{"formula": "F6PbPt", "sg": "R-3m", "xc": "PBE", "density [g/cm³]": 7.40, "energy above competing phases [meV/atom]": 23, "cohesive energy [eV/atom]": 3.70, "experiment": "density = 7.98 g/cm³ (BaGeF6 type, powder)"}
{"formula": "Cl3TlV", "sg": "P63/mmc", "xc": "r2SCAN+U+rVV10", "density [g/cm³]": 4.93, "energy above competing phases [meV/atom]": -17}
{"formula": "silver trifluoride (AgF3)", "sg": "C2/c", "xc": "r2SCAN", "density [g/cm³]": 4.80, "cohesive energy [eV/atom]": 2.53}
{"formula": "FGa3O4", "sg": "P-3", "xc": "r2SCAN+rVV10", "density [g/cm³]": 6.06, "cohesive energy [eV/atom]": 4.93}
{"formula": "AlVO4", "sg": "I-4", "xc": "r2SCAN", "density [g/cm³]": 1.93, "energy above competing phases [meV/atom]": 39, "cohesive energy [eV/atom]": 6.09}
{"formula": "Ag15Gd4In5", "sg": "Cm", "xc": "r2SCAN", "density [g/cm³]": 9.52, "energy above competing phases [meV/atom]": 43, "cohesive energy [eV/atom]": 3.18, "states at Fermi level [per eV per atom]": 0.29}
{"formula": "GaTi2", "sg": "P63/mmc", "xc": "PBE", "density [g/cm³]": 5.65, "energy above competing phases [meV/atom]": -11, "cohesive energy [eV/atom]": 4.80, "states at Fermi level [per eV per atom]": 1.28}
{"formula": "ordered Zr0.2Ti0.8N", "sg": "R-3m", "xc": "PBE", "density [g/cm³]": 5.81, "energy above competing phases [meV/atom]": 33, "cohesive energy [eV/atom]": 7.06, "states at Fermi level [per eV per atom]": 0.43}